{"formula": "Sc₂AsS", "sg": "R-3m", "case": "(11-20) surface plane, 5.6 Å film", "xc": "r2SCAN meta-GGA", "nearest-neighbor distance averaged over all atoms [angstrom]": 2.590, "separation of the film's two opposite outermost atomic planes [angstrom]": 4.166, "minimum interatomic distance [angstrom]": 2.492}
{"formula": "NaO", "sg": "Immm", "case": "(010) surface plane, 12.1 Å film", "xc": "HSE06 hybrid DFT", "nearest-neighbor distance averaged over all atoms [angstrom]": 1.894, "separation of the film's two opposite outermost atomic planes [angstrom]": 10.91, "minimum interatomic distance [angstrom]": 1.492}
{"formula": "Y₂Ni₃B₆", "sg": "Cmmm", "case": "(010) surface plane, 4.3 Å film", "xc": "r2SCAN meta-GGA", "nearest-neighbor distance averaged over all atoms [angstrom]": 1.941, "separation of the film's two opposite outermost atomic planes [angstrom]": 3.601, "minimum interatomic distance [angstrom]": 1.618}
{"formula": "HfNb2B4", "sg": "Immm", "case": "(010) surface, 8.3 Å film", "xc": "r2SCAN meta-GGA", "nearest-neighbor distance averaged over all atoms [angstrom]": 2.065, "separation of the film's two opposite outermost atomic planes [angstrom]": 6.755, "minimum interatomic distance [angstrom]": 1.821}
{"formula": "LaZnAl", "sg": "C2/m", "case": "(110) surface plane, 15.8 Å film", "xc": "r2SCAN meta-GGA", "nearest-neighbor distance averaged over all atoms [angstrom]": 2.777, "separation of the film's two opposite outermost atomic planes [angstrom]": 14.43, "minimum interatomic distance [angstrom]": 2.506}
{"formula": "TaPt₂", "case": "slab cut parallel to the (001) plane, about 10 Å thick, with Ni for the outermost Pt", "xc": "DFT (PBEsol)", "nearest-neighbor distance averaged over all atoms [angstrom]": 2.528, "height difference Δz between the highest and lowest atoms [angstrom]": 6.748, "shortest interatomic distance between a substituted site and the remainder of the film [angstrom]": 2.477}
{"formula": "Pb₅SSe₂Te₂", "sg": "C2/m", "case": "(010) surface plane, 4.4 Å film", "xc": "r2SCAN meta-GGA", "nearest-neighbor distance averaged over all atoms [angstrom]": 2.858, "separation of the film's two opposite outermost atomic planes [angstrom]": 2.405, "minimum interatomic distance [angstrom]": 2.729}
{"formula": "NbRh₄Al₅", "sg": "P4/mmm", "case": "(110) surface plane, 6.3 Å film", "xc": "r2SCAN meta-GGA", "nearest-neighbor distance averaged over all atoms [angstrom]": 2.551, "separation of the film's two opposite outermost atomic planes [angstrom]": 4.317, "minimum interatomic distance [angstrom]": 2.474}